DFT results

At the r2SCAN level, LaAcO2Te (space group I4mm) shows an E(VB) − E(VB−1) of 0.00 eV.